First-principles data

The dilute limit of Sc doping in Al7CoCu2 (space group P4/mnc) was studied in DFT (r2SCAN) (remark: it replaces Al), where its enthalpy of solution at saturation equals 1.19 eV and its volume change equals 7.0 Å³ per solute atom.
CuFSeSr(102) surface (space group P4/nmm) (terminated by CuF over SrSe, from the bulk band edges) was studied in hybrid DFT (HSE06), where its E_vac − E_VBM equals 4.28 eV.
Within DFT (r2SCAN), the (100) surface of Ba3Er2Cu2PtO10 (space group C2/m) (ending in ErO2 over O) is found to have a surface energy γ of 1.26 J/m².
The Cl(O)-N(O) associate in sapphire (Al2O3) was studied in hybrid DFT (HSE06), where its E_bind (EF = Ev + Eg/2, energy released on pairing) equals 0.61 eV and its E_bind (neutral defects, energy released on pairing) equals 5.78 eV.
Within DFT (r2SCAN), neutral V(Y) in β-Mg24Y5 (Wyckoff 8c, x = 0.19, y = 0.19, z = 0.19, yttrium-rich) is found to have a formation energy E_f of 1.74 eV.
Within hybrid DFT (HSE06), Hg vacancy in HgBeTe2 (space group I-42d) is found to have a (0/2-) transition level above the valence band of 0.26 eV and a (0/2-) transition level below the conduction band of 1.65 eV.
La(Ba) in BaIn2O4 (space group P2_1/m) was studied in r2SCAN with HSE06 band edges, where its (+/0) donor level above the valence band equals 3.67 eV and its (+/0) donor level below the conduction band equals 0.03 eV.
Within hybrid DFT (HSE06), Ti(Ta) in M'-type LuO4Ta (remark: further charges may be stable) is found to have a (+/-) transition level above the valence band of 1.06 eV, a (+/-) transition level below the conduction band of 4.69 eV, a (-/2-) double acceptor level above the valence band of 5.07 eV and a (-/2-) double acceptor level below the conduction band of 0.68 eV.